[r2SCAN meta-GGA] Hf3CN2 [C2/m], -2% biaxial strain in the (001) plane: longest distance from Hf to its first shell of neighbours = 2.311 Å, strain normal to the (001) plane = 0.971 %